crystal	space group	functional	result
SrY3Fe4O12	Pm	r2SCAN+U	EFG Vzz (Sr) -5.43 ×10²¹ V/m²; EFG asymmetry parameter η at the Sr site 0.48; modulus of the strontium nuclear quadrupole coupling e²Qq/h 40.0 MHz; highest Sr NQR frequency 6.54 MHz
monoclinic Ho2Mo2C3	C2/m, #12	r²SCAN	bare conduction-electron plasma energy Ep 3.04 eV; minimum Drude plasma frequency over polarization directions 2.43 eV; energy of the lowest plasmon mode 18.04 eV; localised surface plasmon Q factor (−ε1/ε2) for 633 nm light 0.05; total solar absorptance of an opaque surface 48 %; fraction of daylight transmitted by a 10-nm-thick film 33 %